Computed values

r2SCAN ΔSCF on r2SCAN+rVV10 geometries run on α-cristobalite SiO2 (101) with silanol number αOH = 4.9 nm⁻² (single silanols), C atom (in a molecule with no bond to the surface; bonded to H, O and C) of intact adsorbed MeCHO, surface coverage 0.61 nm⁻² (remark: not checked against measurements; at best metastable, as a reacted form is lower; less sure, as electrons probably drifted into a level that the hole pulls down) finished: core-level C 1s binding-energy shift (relative to C bonded to H, O and C in gaseous MeCHO) = 0.26 eV, final-state (screening) part of the C 1s shift (relative to C bonded to H, O and C in gaseous MeCHO) = -1.08 eV
PBEsol ΔSCF on r2SCAN+rVV10 geometries run on (2×2)-O/Ru(0001) (0.25 ML, hcp hollow), C atom (in C3H7ClSi; bonded to 3 H and C) of reacted Si(nPr)Cl3 (split into C3H7ClSi (on O and Ru) and 2 × Cl (on Ru)), surface coverage 0.99 nm⁻² (remark: not checked against measurements; other products may be lower; the hole is probably overscreened in this small cell; a charge-transfer final state, so the main line may lie higher) finished: core-level C 1s binding-energy shift (relative to C bonded to 3 H and C in gaseous Si(nPr)Cl3, after adding the adsorbate-free surface's work function) = -0.77 eV
r2SCAN ΔSCF on r2SCAN+rVV10 geometries run on clean Mo(110), C atom (bonded to 3 F and C) of intact adsorbed CF3COOH, surface coverage 0.89 nm⁻² (remark: not checked against measurements) finished: C 1s core-level shift relative to C bonded to 3 F and one C in gas-phase CF3COOH after adding the work function of the adsorbate-free surface = -2.86 eV, initial-state C 1s CLS vs C bonded to 3 F and C in CF3COOH(g), with the adsorbate-free surface work function Φ added = -0.47 eV, core-hole relaxation part of the work-function-corrected ΔEB(C 1s) w.r.t. C attached to 3 F and C in gas-phase CF3COOH (adsorbate-free surface's φ added) = -2.39 eV
HSE06 ΔSCF on r2SCAN+rVV10 geometries run on amorphous HfO2 with 6.7 OH groups/nm², C atom (in C8H25N4Sn; bonded to 3 H and N; one of 8 alike) of reacted Sn(NMe2)4 (turned into C8H25N4Sn (with H from the slab, on Hf and O)), surface coverage 0.84 nm⁻² (remark: not checked against measurements; one small patch, and a learned potential made the glass; other products may be lower) finished: C 1s core-level shift relative to C bonded to 3 H and N in gas-phase Sn(NMe2)4 = -0.51 eV